Calculated properties

Task: estimate the r²SCAN+rVV10 result for the 189Os Mössbauer spectrum of Na2SrOsCl8 (space group P2/m).
Answer: quadrupole coupling (Os) 21.62 mm/s, field gradient Vzz (Os) 30.4 ×10²¹ V/m² and field gradient's asymmetry (Os) 0.06

Task: estimate the DFT-r2SCAN result for Os-189 Moessbauer spectrometry of BaOs₂O₆ (space group P3̄1m, no. 162).
Answer: quadrupole coupling (Os) 10.74 mm/s, field gradient Vzz (Os) 15.1 ×10²¹ V/m² and field gradient's asymmetry (Os) 0.00

Q: What does r²SCAN+rVV10 give for Os-189 Moessbauer spectrometry of TlCuOsCl₆ (space group C2, no. 5)?
A: The quadrupole coupling (Os) is -19.99 mm/s, the field gradient Vzz (Os) is -28.1 ×10²¹ V/m² and the field gradient's asymmetry (Os) is 0.01.

Task: estimate the DFT-r2SCAN result for the 189Os Mössbauer spectrum of LiSr3OsO6 (space group R-3c).
Answer: quadrupole coupling (Os) -2.19 mm/s, field gradient Vzz (Os) -3.08 ×10²¹ V/m² and field gradient's asymmetry (Os) 0.00

Q: What does r²SCAN+rVV10 give for Os-189 Moessbauer spectrometry of Tl₃OsCl₇ (space group Cm, no. 8)?
A: The quadrupole coupling (Os) is 25.39 mm/s, the field gradient Vzz (Os) is 35.6 ×10²¹ V/m² and the field gradient's asymmetry (Os) is 0.07.

Q: What does DFT-r2SCAN give for the 189Os Mössbauer spectrum of Ra2AcOsO6 (space group Fm-3m)?
A: The quadrupole coupling (Os) is 0.02 mm/s, the field gradient Vzz (Os) is 0.032 ×10²¹ V/m² and the field gradient's asymmetry (Os) is 0.00.

Q: What does DFT-r2SCAN give for Os-189 Moessbauer spectrometry of Sr₂AmOsO₆ (space group P2₁/c, no. 14)?
A: The quadrupole coupling (Os) is -4.09 mm/s, the field gradient Vzz (Os) is -5.74 ×10²¹ V/m² and the field gradient's asymmetry (Os) is 0.71.

Task: estimate the r²SCAN+rVV10 result for the 189Os Mössbauer spectrum of NaOsCl6 (space group P42/m).
Answer: quadrupole coupling (Os) -1.37 mm/s and field gradient Vzz (Os) -1.92 ×10²¹ V/m²

Task: estimate the DFT-r2SCAN result for Os-189 Moessbauer spectrometry of RaFeOsO₆ (space group P312, no. 149).
Answer: quadrupole coupling (Os) -36.59 mm/s, field gradient Vzz (Os) -51.4 ×10²¹ V/m² and field gradient's asymmetry (Os) 0.00

Q: What does r²SCAN+rVV10 give for Os-189 Moessbauer spectrometry of C₁₄H₁₂Cl₂N₂O₂Os (space group C2/c, no. 15)?
A: The quadrupole coupling (Os) is 26.04 mm/s, the field gradient Vzz (Os) is 36.6 ×10²¹ V/m² and the field gradient's asymmetry (Os) is 0.00.

Q: What does DFT-r2SCAN give for Os-189 Moessbauer spectrometry of Cs₂RbOsO₄ (space group C2, no. 5)?
A: The quadrupole coupling (Os) is 33.63 mm/s, the field gradient Vzz (Os) is 47.2 ×10²¹ V/m² and the field gradient's asymmetry (Os) is 0.99.

Q: What does r²SCAN+rVV10 give for Os-189 Moessbauer spectrometry of Cs₂OsCl₄F₂ (space group I4/mmm, no. 139)?
A: The quadrupole coupling (Os) is 18.97 mm/s, the field gradient Vzz (Os) is 26.6 ×10²¹ V/m² and the field gradient's asymmetry (Os) is 0.00.